Simulation summary

PBE0-D3(BJ) gives gaseous CdEt a Cd-C distance (centre to ligand) of 2.295 Å, an intrinsic atomic orbital charge on the central Cd of 0.43 e and a Bader charge on the central Cd of 0.22 e.